Formula & Space group & Theory & E$_{f}$ [eV atom⁻¹] \\
\hline
yttrium manganese nitride Y$_{2}$MnN$_{3}$ & Immm & r2SCAN & -1.47 \\
Ni-Pt compound Ni$_{5}$Pt$_{6}$ & P1 & r2SCAN & -0.08 \\
manganese vanadium oxide Mn$_{2}$VO$_{9}$ & P2$_{1}$ & r²SCAN+U+rVV10 & -1.18 \\
C22H36MnN6O12 & P-1 & r²SCAN+rVV10 & -0.49 \\
Y-Co-Ni compound YCo$_{2}$Ni & R$\bar{3}$m & r2SCAN & -0.18 \\
monoclinic CeFe2F8 & No. 8 & r²SCAN+U & -3.23 \\
C$_{5}$H$_{13}$N$_{3}$O$_{3}$ & P$\bar{1}$ & r²SCAN+rVV10 & -0.31 \\
BaIr4B4 & P42/n & r2SCAN & -0.45 \\
SrAuGa3 & I4mm & r2SCAN & -0.59 \\
barium palladium phosphide Ba$_{6}$Pd$_{2}$P & Pnnm & r2SCAN & -0.59 \\
CsSrNpCl6 & P-31c & r²SCAN+rVV10 & -2.55 \\
Sr6CuSb2 & P-62m & r²SCAN+rVV10 & -0.65 \\
BaPd5Bi3 & Cmcm & r2SCAN & -0.46 \\
K$_{2}$PdBr$_{2}$Cl$_{2}$ & Cmmm & r²SCAN+rVV10 & -1.49 \\
silver palladium fluoride AgPdF$_{6}$ & P$\bar{1}$ & r2SCAN & -1.41 \\
La-Ni-Rh compound LaNiRh$_{2}$ & R$\bar{3}$m & r2SCAN & -0.51 \\